- D022 hafnium trialuminide: r²SCAN formation energy per atom -0.43 eV/atom
- half-Heusler MgAuSn in F-43m: GGA-PBEsol formation energy per atom -0.47 eV/atom
- NaSbTe2 in R-3m: HSE06+D3 formation energy per atom -0.51 eV/atom
- MgNi6ZnN2 in Fm-3m: r²SCAN formation energy per atom -0.18 eV/atom